DFT results

rock-salt cesium hydride (space group Fm-3m); r²SCAN+rVV10; magnetization M 0.0 μ_B/atom
SrMgSn (space group Pnma); PBE; shear modulus 26 GPa; tensile modulus 64 GPa